First-principles data

InMnMgO4 (space group P4_122, #91) / r2SCAN+U / root-mean-square displacement of oxygen along the c axis at 298 K 0.079 Å / rms vibrational amplitude of oxygen in a direction perpendicular to c at 298 K 0.073 Å
dysprosium hexacyanocobaltate(III) (DyCo(CN)6) (space group P6_3/mmc, #194) / r2SCAN / root-mean-square displacement of nitrogen along the c axis at 298 K 0.145 Å / rms vibrational amplitude of nitrogen in a direction perpendicular to c at 298 K 0.174 Å
monoclinic WCdSr2O6 / r2SCAN / RMS atomic displacement (Sr, a axis, 298 K) 0.091 Å / u_rms(Sr) along b at 298 K 0.091 Å / root-mean-square displacement of strontium along the c axis at 298 K 0.090 Å / RMS atomic displacement (Cd, a axis, 298 K) 0.077 Å / u_rms(Cd) along b at 298 K 0.075 Å / root-mean-square displacement of cadmium along the c axis at 298 K 0.074 Å
jeremejevite Al6B5O15F3 / r2SCAN / root-mean-square displacement of fluorine along the c axis at 298 K 0.063 Å / rms vibrational amplitude of fluorine in a direction perpendicular to c at 298 K 0.075 Å